Ni3Pt13Cu2 (0001) [#157], slab: large | r²SCAN | DFT-r2SCAN adsorption energy of atomic oxygen 1.38 eV | r²SCAN adsorption energy of OH 0.81 eV | atomic oxygen adsorption energy minus OH adsorption energy from the r²SCAN meta-GGA 0.57 eV
palladium ditelluride (0001) [#164], slab: large | r²SCAN | DFT-r2SCAN adsorption energy of atomic oxygen 1.94 eV | r²SCAN adsorption energy of OOH 4.36 eV | atomic oxygen adsorption energy minus OOH adsorption energy from the r²SCAN meta-GGA -2.41 eV
V2Ag6C (0001) [#166] | r²SCAN | DFT-r2SCAN adsorption energy of atomic oxygen 1.92 eV